Simulation summary

| Crystal | Space group | Case | Functional | Remark | Result | experiment |
|---|---|---|---|---|---|---|
| monoclinic Ag₂In₂SeS₃ | C2, No. 5 | at a temperature of 300 K | r2SCAN+rVV10 | - | median free path (heat carriers) 3.3 nm; median speed (heat carriers) 1.2 km/s; median lifetime (heat carriers) 3.3 ps | - |
| trigonal NaMn(SCN)₃·3H₂O | P3̄, No. 147 | - | DFT-HSE06 | - | electronic permittivity 3.02; refractive index 1.74; birefringence 0.197; reflectance below the gap 0.072; electronic polarisability 25.3 Å³ per formula unit | - |
| monoclinic Na₃Cd₂SbO₆ | C2/m, No. 12 | - | DFT-r2SCAN | - | vibrational free energy (50 K) 55 meV/atom; vibrational free energy (100 K) 53 meV/atom; vibrational free energy (200 K) 42 meV/atom; vibrational free energy (298 K) 23 meV/atom; vibrational free energy (600 K) -75 meV/atom; vibrational free energy (1000 K) -262 meV/atom | - |
| orthorhombic ZnScRhO₄ | Imma, No. 74 | p-type conduction | HSE06 + spin-orbit coupling | - | Seebeck coefficient at 300 K (doping 1e+18 per cm³) 587 μV/K; Seebeck coefficient at 300 K (doping 1e+19 per cm³) 390 μV/K; Seebeck coefficient at 300 K (doping 1e+20 per cm³) 205 μV/K; Seebeck coefficient at 300 K (doping 1e+21 per cm³) 84 μV/K | - |
| tetragonal Zr₂Pt₂AlSb | I4̄2d, No. 122 | - | DFT-r2SCAN | - | largest longitudinal e 0.24 C/m²; largest longitudinal d 1.6 pC/N; largest shear d 2.9 pC/N; size of hydrostatic d 0.0 pC/N; largest longitudinal g 8.9 mV m/N; largest thickness coupling k2 0.1 % | - |
| trigonal W₃Se₂S₄ | P3m1, No. 156 | - | r2SCAN and r2SCAN+rVV10 | signs depend on the cell's orientation | electrons' part of the Pockels coefficient (r33) 0.64 pm/V; electrons' part of the Pockels coefficient (r51) -0.17 pm/V; electrons' part of the Pockels coefficient (r22) 0.07 pm/V; electrons' part of the Pockels coefficient (r13) -0.06 pm/V | - |
| rhombohedral Cu₃VTe₃Se | R3m, No. 160 | - | DFT-r2SCAN | - | energy above hull 2 meV/atom; cohesive energy 3.58 eV/atom; density 5.90 g/cm³; formation energy with spin-orbit coupling -0.364 eV/atom | - |
| orthorhombic Mg₂HgS₃ | Fdd2, No. 43 | electron transport | r2SCAN + spin-orbit coupling | - | Seebeck coefficient at 900 K (doping 1e+18 per cm³) -473 μV/K; Seebeck coefficient at 900 K (doping 1e+19 per cm³) -279 μV/K; Seebeck coefficient at 900 K (doping 1e+20 per cm³) -114 μV/K | - |
| rhombohedral gallium(II) sulfide | R3̄m, No. 166 | electron transport | PBEsol on HSE06 bands | Along at least one direction, the mobility isn't converged | drift mobility at 300 K (a) 89 cm²/(V s); drift mobility at 300 K (c) 140 cm²/(V s) | - |
| orthorhombic CoCl₂·H₂O | Pna2₁, No. 33 | - | r2SCAN+U+rVV10 | has imaginary modes; without LO-TO splitting | highest zone-center phonon 3639 cm⁻¹ | - |
| orthorhombic Sr₂Cu₂O₅ | Pbam, No. 55 | - | r2SCAN + spin-orbit coupling | The undoped crystal's own electrons and holes change the coefficient by 10 μV/K or more up to 10²¹ per cm³ at 300 K, up to 10²¹ at 600 K and up to 10²¹ at 900 K, and the second set's often at heavier doping and lower temperature too. Those values, of which some even have their sign reversed, hang on the overlap, and on giving electrons and holes the same relaxation time. r2SCAN can close a real gap. HSE06 gives these bands a gap of 0.29 eV | undoped carriers of each sign (300 K) 6.5e+20 per cm³; undoped carriers of each sign (600 K) 9e+20 per cm³; undoped carriers of each sign (900 K) 1.2e+21 per cm³ | - |
| tetragonal ZrTe₄ | P4/mcc, No. 124 | - | r2SCAN+rVV10 | without LO-TO splitting | highest zone-center phonon 218 cm⁻¹ | - |
| CuFeO(PO4) | Pnma | at 300 K | r2SCAN+U | - | lattice thermal conductivity (a) 3.2 W/(m K); lattice thermal conductivity (b) 6.4 W/(m K); lattice thermal conductivity (c) 5.0 W/(m K) | - |
| LiBa4CuO4(CO3)2 | I-42m | - | r2SCAN + spin-orbit coupling | The undoped crystal's own electrons and holes change the coefficient by 10 μV/K or more up to 10¹⁸ per cm³ at 900 K, and the second set's often at heavier doping and lower temperature too. Those values hang on the gap, and on giving electrons and holes the same relaxation time. r2SCAN usually makes a gap too narrow. HSE06 gives these bands a gap of 2.69 eV | undoped Seebeck coefficient (a, 900 K) -47 μV/K; undoped Seebeck coefficient (c, 900 K) 1208 μV/K | - |
| hexagonal TbPdAl | P6̄2m, No. 189 | - | DFT-r2SCAN | - | resistivity rise at 300 K 0.35 % per K; resistivity at 77 K 7.1 μΩ cm; resistivity of 8nm wire along best of three axes at 300 K 28 μΩ cm; current weighted mean free path at 300 K 4.3 nm; Drude lifetime at 300 K 8.7 fs; electronic thermal conductivity by Wiedemann Franz at 300 K 19 W/(m K) | - |
| trigonal PtSeS | P3m1, No. 156 | platinum 4f core state, reference: platinum, in space group 225 | DFT-r2SCAN | - | binding energy from the valence band top 73.23 eV; binding energy shift 2.16 eV; initial state part of the shift 1.26 eV; screening part of the shift 0.90 eV | - |
| monoclinic KNaV₂O₆ | C2/c, No. 15 | - | DFT-r2SCAN | - | rms displacement along one axis at 0 K (K) 0.063 Å; rms displacement along one axis at 0 K (Na) 0.067 Å; rms displacement along one axis at 0 K (V) 0.043 Å; rms displacement along one axis at 0 K (O) 0.067 Å | - |
| Sr4RhTaO8 | Cmmm | electrons | r2SCAN + spin-orbit coupling | - | Seebeck coefficient at 300 K (doping 1e+18 per cm³) -511 μV/K; Seebeck coefficient at 300 K (doping 1e+19 per cm³) -313 μV/K; Seebeck coefficient at 300 K (doping 1e+20 per cm³) -119 μV/K; Seebeck coefficient at 300 K (doping 1e+21 per cm³) -28 μV/K | - |
| Fe3C | P6322 | - | DFT-r2SCAN | - | magnetic moment 1.75 μB per atom | Fe3C (cementite, Pnma): saturation moment per atom 1.2 μB (291 K, average per Fe atom at 18 C) |
| CaBe2Ge2-type LaNi₂As₂ | - | - | DFT-r2SCAN | - | mean phonon frequency (La) 111 cm-1; mean phonon frequency (Ni) 152 cm-1; mean phonon frequency (As) 172 cm-1 | - |
| RbLiO | Pnma | - | DFT-r2SCAN | - | strongest infrared line 582 cm-1; strongest infrared line's intensity 330 km/mol; total infrared intensity 1062 km/mol; highest polar longitudinal frequency 681 cm-1 | - |
| antiperovskite Sm₃AlC | - | - | r2SCAN + spin-orbit coupling | The undoped crystal's own electrons and holes change the coefficient by 10 μV/K or more up to 10²⁰ per cm³ at 300 K, up to 10²¹ at 600 K and up to 10²¹ at 900 K, and the second set's often at heavier doping and lower temperature too. Those values hang on the overlap, and on giving electrons and holes the same relaxation time. r2SCAN can close a real gap | undoped carriers of each sign (300 K) 2.5e+20 per cm³; undoped carriers of each sign (600 K) 4.4e+20 per cm³; undoped carriers of each sign (900 K) 6.9e+20 per cm³ | - |
| ilmenite-type lithium niobate | R3̄, No. 148 | - | DFT-r2SCAN | - | highest polar longitudinal frequency 825 cm-1 | - |
| hexagonal arsenic pentafluoride | P6₃/mmc, No. 194 | - | r2SCAN+rVV10 | without LO-TO splitting | highest zone-center phonon 796 cm⁻¹ | - |